compound  case  theory  remark  result
As DB (backed by 2 Ga + 1 In) near the Al2O3/In0.5Ga0.5As(110) interface  1.1 Å into the In0.5Ga0.5As from interface 2, the lower (110) face of In0.5Ga0.5As against Al2O3, total charge 0, reaction: As-H + H2O → As-OH + H2  r²SCAN+rVV10  one path at one site in one model; an end point may not be fully relaxed; the path dips below its start; not checked against measurements  energy of the initial state relative to the neutral passivated site alone and H2O in the gas -0.48 eV
Si dangling bond back-bonded to three O atoms near the SiO2/Si(001) interface  3.1 Å into the amorphous SiO2 from interface 1, total charge 0, reaction: Si-Cl + H2O → Si-OH + HCl  r²SCAN+rVV10  one path at one site in one model; the reactants have a lower arrangement; not checked against measurements  energy of the initial state relative to the neutral passivated site alone and H2O in the gas 0.04 eV
near-interface Ge dangling bond with two Si and one Ge back-bonds at SiO2 on strain-relaxed Si0.5Ge0.5(001)  0.9 Å into the Si0.5Ge0.5 from interface 1, total charge 0, reaction: Ge-H + H2O → Ge-OH + H2  r2SCAN  one path at one site in one model; not checked against measurements  energy of the initial state relative to the neutral passivated site alone and H2O in the gas -0.32 eV; energy of the transition state relative to the neutral passivated site alone and H2O in the gas 1.87 eV; energy of the final state relative to the neutral passivated site alone and H2O in the gas 0.99 eV
a Si dangling bond (backed by two N and one O) near the interface of Si4O5N2 on Si(001)  1.9 Å into the amorphous Si4O5N2 from interface 1, total charge 0, reaction: Si-Cl + H2O → Si-OH + HCl  HISS  one path at one site in one model; not checked against measurements  energy of the initial state relative to the neutral passivated site alone and H2O in the gas -0.21 eV; energy of the final state relative to the neutral passivated site alone and H2O in the gas -0.61 eV
Si dangling bond with two Si and one O back bonds near the Si(001)/HfO2 interface  0.6 Å into the Si from interface 2, the lower (001) face of Si against HfO2, total charge 0, reaction: Si-H + H2O → Si-OH + H2  r2SCAN  one path at one site in one model; not checked against measurements  energy of the initial state relative to the neutral passivated site alone and H2O in the gas -0.26 eV; energy of the transition state relative to the neutral passivated site alone and H2O in the gas 1.42 eV; energy of the final state relative to the neutral passivated site alone and H2O in the gas -1.12 eV
a Ge dangling bond (backed by three Ge) near the interface of GeO2 on Ge(001)  0.9 Å into the Ge from interface 1, total charge 0, reaction: Ge-Cl + H2O → Ge-OH + HCl  RPBE  one path at one site in one model; not checked against measurements  energy of the initial state relative to the neutral passivated site alone and H2O in the gas 0.57 eV; energy of the transition state relative to the neutral passivated site alone and H2O in the gas 1.41 eV